First-principles data

SnLa3N (space group Imm2) by DFT (r2SCAN) → heat of formation -1.0 eV per atom
ZnY3Mg3Si2 (space group P-62m) by HSEsol → theoretical VBM–CBM gap 0.0 eV